Simulation summary

- Pnma GdAlO3(100) with a P4/mmm TiAlN2(001) [rock salt (100)] overlayer: r²SCAN+rVV10 shortest film–substrate distance 1.80 Å, interface dipole -0.22 eV
- P-43n Ag3PO4(100) with an I4/mmm Ba2SnO4(001) overlayer: r²SCAN+rVV10 W_sep 0.93 J/m², shortest film–substrate distance 2.19 Å, interface dipole -2.31 eV
- P4/nmm LaOBr(001)/P4/nmm PbClF(001) junction: r²SCAN+rVV10 with HSE06 band edges VBO (film − the substrate) 0.55 eV
- P4_2/mnm MoO2(100) with a Fm-3m HfO2(110) (distorted by relaxation) overlayer: r²SCAN+rVV10 (remark: this method missed its lab check) optical dielectric constant of the film along the surface normal 4.93